r²SCAN gives Ga₂NSb (Pmc2₁) (-1.2% uniaxial strain along [100]) a longest Sb–neighbour distance in the first coordination sphere of 2.688 Å and a mean lateral strain ε_lat of 0.374 %.
PET-MAD-S 1.6 (machine-learned potential) gives CdSeTe₄Zn₄ (R3m) a K0 of 46 GPa.
HSE12 gives CsHS (P2₁/m) a computed band gap of 4.57 eV.
GFN1-xTB (tight binding) gives Al₃As₂P (Imm2) (+1.5% biaxial strain in the (001) plane) a strain-induced change in total energy of 2.516 meV atom⁻¹ and an avg. in-plane stress (+ = tension) of 1.217 GPa.
DFT-LDA predicts that IrRhSe₆Sr (P312) has an atomic volume of 23.2 A^3/atom.
r2SCAN+D3(BJ) predicts that Nb3SeTe8 (C2/m) (+2.25% shear strain between [100] and [010]) (remark: without LO-TO splitting) has a maximum zone-center phonon frequency (no LO-TO splitting) of 241 cm-1.
rSCAN gives Rb2MgCl4 (I4/mmm) (remark: doubtful: it includes the strain energy of another functional's geometry) a formation energy from the elements of -2.23 eV/atom.
GGA-PBEsol predicts that CuNi₂Zr (I4/mmm) has a direction-averaged ρλ of 13.11 10⁻¹⁶ Ω m², a resistivity–mean free path product in the basal plane of 12.87 10⁻¹⁶ Ω m², an out-of-plane (c-axis) ρλ product of 13.64 10⁻¹⁶ Ω m², a Voigt-Reuss-Hill Poisson ratio ν_VRH of 0.326, an aggregate compressional wave velocity VP of 5.572 km s⁻¹ and a transverse sound velocity vt of the polycrystalline aggregate of 2.830 km s⁻¹.